Calculated properties

Crystal, Symmetry, Theory, Average DOS within approximately ±0.2 eV of the Fermi level [states/eV per atom], Average electron speed at the Fermi level [10⁵ m/s]
ZnLaPtAu, #160, HSE12s, 0.372, 7.074